According to r2SCAN+rVV10, CdSnSb2 (space group I-42d) has a formation energy of -0.05 eV/atom.
At the DFT (r2SCAN) level, Hf3SbAs2 (space group P63/mmc) shows a formation energy of -0.93 eV/atom.